Computed values

We ran DFT-r2SCAN on Mn on Si's site in beta-Si3N4 (P63/m) and found that its shortest Mn–N bond length, q = -2 is 1.97 angstrom and its magnitude of the Mn displacement from its lattice site for defect charge -2 is 0.08 angstrom. We ran scalar-relativistic r²SCAN on the Hf + Bi system (two neutral atoms in free space) (best candidate found for the electronic ground state) and found that its ΔE from the lowest to the next-lowest electronic configuration found at R = 1.1 Å is 0.43 eV, its ΔE from the lowest to the next-lowest electronic configuration found at R = 1.4 Å is 0.14 eV, its ΔE from the lowest to the next-lowest electronic configuration found at R = 1.5 Å is 0.06 eV, its ΔE from the lowest to the next-lowest electronic configuration found at R = 1.6 Å is 0.65 eV, its ΔE from the lowest to the next-lowest electronic configuration found at R = 1.8 Å is 0.05 eV and its ΔE from the lowest to the next-lowest electronic configuration found at R = 2 Å is 0.36 eV. We ran DFT-HSE06 on V_O–2H complex near the interface of a-Al2O3 on a-InGaZn4O7 (in the amorphous Al2O3, 0.7 Å away from interface 1) (remark: one site in one model; shallow levels aren't counted; the passivant doesn't stay bonded at the defect; includes a wider rearrangement of the stack) and found that its stable charge state across the a-InGaZn4O7 band gap is 4 e. We ran PBE0-D3(BJ) on r²SCAN+rVV10 geometries on one Ne atom in fluorinated silicate glass (SiOF) containing 7 at.% F (Si36F8O68 cell) (lowest-energy interstitial site of one cell, centre 3.19 Å from the nearest pristine host atom, shortest contact with the host Ne···O 3.19 Å) (remark: not checked against measurements; the glass is a bond-switching model) and found that its E(host + dissolved gas) − E(host) − E(free gas) is -0.09 eV. When AlN (wurtzite), Sc content 25% of all cation sites, adjacent basal planes filled in turn by Sc (supercell of Al36Sc12N48, σ_ij = 0 for all components) is calculated with DFT-HSE06, the basal-plane static dielectric constant at fixed strain is 9.20 and the clamped static relative permittivity along the c axis is 10.17. We ran PBEsol on HSE06 geometries on the B_{i} defect in alpha-quartz silica (charge +2, spin 1/2, about C1 symmetry, nucleus: Si with 4 O at 1.58 to 1.77 Å, 2.86 Å from the atom with the most spin) (remark: this charge is never the stable one; the isotropic part lacks core polarization) and found that its Si-29 contact hyperfine constant is -56.6 MHz and its axial spin-dipolar term b of the ²⁹Si A-tensor (A∥ = a_iso + 2b) is -2.79 MHz. We ran r²SCAN-D4//ωB97X-D3(BJ) on the gas-phase dissociative electron attachment e⁻ + Si(iPr)F2 → Si(iPr)F⁻ + F (remark: not checked against measurements) and found that its E_th (thermochemical, 0 K) is 4.75 eV. When a WSe2/MoSe2/WSe2 trilayer with AbA BaB AbA stacking (anion positions in capital letters, lowest plane first, strained to remove the lattice mismatch) is calculated with HSE06 on r²SCAN+rVV10 geometries (remark: not checked against measurements), the computed band gap is 1.61 eV. We ran HSE06-D3//r²SCAN+rVV10 on NH3 adsorbed on bare Si(100), with buckled dimers (p(2×2)) (coverage 0.85 per nm², intact) (remark: the same calculation in r2SCAN+rVV10 missed its lab check) and found that its electronic adsorption energy ΔE_ads, exothermic negative is -1.64 eV. We ran r²SCAN-D4//ωB97X-D3(BJ) on cleavage of the HfF(OH)2–OH bond in gas-phase HfF(OH)3 (remark: not checked against measurements) and found that its bond dissociation energy at 0 K is 5.55 eV. We ran DFT-HSE06 on the P_{Ga} defect in zinc blende gallium arsenide (ground-state configuration in each charge state) (remark: the same atoms are lower as another defect) and found that its (0/+) level relative to the valence band maximum is 0.91 eV, its pressure dependence of the (+1/0) level above E_V, d(E_T − E_V)/dP is -23 meV/GPa and its linear pressure coefficient of E_CBM − ε(+1/0) is 140 meV/GPa. When (Al, Cl) co-doped rutile TiO2 with 1 Al replacing Ti and 1 Cl replacing O in 16 formula units (lowest-energy arrangement identified, zero stress, space group Cm (No. 8)) is calculated with r²SCAN+rVV10 (remark: not checked against measurements; the rutile cell can't hold a distortion that may lower it), the computed band gap is 2.33 eV. We ran optB88-vdW//rev-vdW-DF2 on (CH3)3CNH2 adsorbed on the Mo(111) surface (remark: the same calculation in rev-vdW-DF2 missed its lab check) and found that its adsorbate binding energy (negative = attractive) is -1.45 eV and its reaction energy to form it from the gases CH4, NH3 and H2 is 1.15 eV. When randomly placed Al atoms on Co sites in cubic cobalt aluminide (#221) (concentration 6% on the cobalt sublattice, 2.8 per 100 sites overall, frozen ions, orientationally averaged) is calculated with PBEsol + Kubo-Greenwood (remark: not checked against measurements; over 15% unsure, as the sampled cells differ; the extrapolation to zero broadening is over 20% unsure), the residual electrical resistivity is 46.1 μΩ·cm and the residual electrical resistivity normalized by defect concentration is 16 μΩ cm per % of sites. We ran PBE0-D3(BJ) on gaseous SiH2Cl2 and found that its r(Si-H) between the central atom and the ligand is 1.474 angstrom, its r(Si-Cl) between the central atom and the ligand is 2.041 angstrom, its partial charge on the central Si from IAO population analysis is 0.88 e and its q_Bader(Si), central atom is 2.83 e. When a Ga atom (bonded to 4 O; 3.75 Å from the defect) at an O vacancy (charge +2; the missing O was bonded to 3 In and 1 Ga; nearest metals In at 2.0 Å, In at 2.2 Å, Ga at 2.8 Å, In at 2.8 Å and In at 3.5 Å) in a-InGaZnO4 (cooling rate 270 K/ps) is calculated with DFT-r2SCAN (remark: not checked against measurements; a learned potential made the glass; the structure isn't a minimum in HSE06; includes a lasting rearrangement of the glass; without the cell's charged background, about 0.2 eV higher per unit of positive charge; with the core hole its sign may differ), the Ga 1s BE shift (initial state only) vs. mean Ga BE of the defect-free film is -0.13 eV and the initial-state Ga 1s core-level shift (CLS) from the same atom's binding energy in the pristine structure is -0.26 eV. When an isolated pair of neutral I and W atoms (lowest electronic state found, head-on collision, by centre-of-mass energy) is calculated with scalar-relativistic MP2 (remark: not checked against measurements; lacks spin-orbit coupling, which matters here), the classical turning point at 1 eV is 2.019 angstrom, the classical turning point at 3 eV is 1.940 angstrom, the classical turning point at 10 eV is 1.773 angstrom, the classical turning point at 30 eV is 1.554 angstrom and the classical turning point at 100 eV is 1.268 angstrom. When wurtzite Al0.75Sc0.25N with Mg on 4.17% of the cation sites and O on 4.17% of the anion sites (stress-free, one quasi-random Al34Sc12Mg2N46O2 cell) is calculated with DFT-PBEsol (remark: not checked against measurements), the unit-cell parameter a is 3.234 angstrom and the c-axis lattice constant is 4.996 angstrom. We ran rev-vdW-DF2 on atomically adsorbed iodine on O-covered RuAl(100) (Al-terminated, initial O coverage 20.5 per nm²) (surface cell area 1.07 nm²) (remark: this method missed its lab check on clean surfaces; the surface itself rearranges; the layer rearranges into a lower form than its reference; may include a further rebuilding of the surface) and found that its adsorbate binding energy (negative = attractive) is -2.08 eV and its change in adsorption energy relative to the clean surface (positive = weaker binding) is 1.03 eV. We ran LAK on SrAu2Ga2 (P4/nmm) (r2SCAN structure) and found that its (ρ₀λ)_a, constant mean free path is 10.9 ×10⁻¹⁶ Ω m², its ρλ along the c axis at constant λ is 32.5 ×10⁻¹⁶ Ω m² and its resistivity × mean free path (constant MFP, based on direction-averaged conductivity) is 14.0 ×10⁻¹⁶ Ω m². We ran rev-vdW-DF2 on r²SCAN+rVV10 geometries on single Ga atom on freestanding pristine monolayer 1H-WSe2 (remark: not checked against measurements) and found that its E_b for penetration through the sheet, from the landing site is 3.72 eV. We ran harmonic transition-state theory on RPBE//rev-vdW-DF2 on COOH* → CO* + OH* on Ni-terminated δ-Ni2Si(100) (b < a < c) and found that its base-10 logarithm of the forward reaction rate constant in s⁻¹ at 200 °C is 11.9, its base-10 logarithm of the forward reaction rate constant in s⁻¹ at 300 °C is 12.3, its base-10 logarithm of the forward reaction rate constant in s⁻¹ at 400 °C is 12.6 and its log10(k_rev/s⁻¹) at 300 °C, per site at unit coverages is 2.0. We ran ωB97M-V//ωB97X-D3(BJ) on the gas-phase dissociation NbF5(PH3)⁺ (in loosely held pieces) → NbF5⁺ + PH3 (remark: not checked against measurements; DFT may falsely share the charge between the ion's pieces) and found that its energy change on dissociation at 0 K is 3.96 eV. When Ga0.75Sc0.25N:Y (2.08 cat%), layered hexagonal structure with the layers fixed flat (zero external stress, random alloy modelled by one Ga35Sc12YN48 SQS) is calculated with DFT-PBEsol (remark: not checked against measurements), the energy difference from the wurtzite phase, E − E_wurtzite is 237.2 meV per formula unit.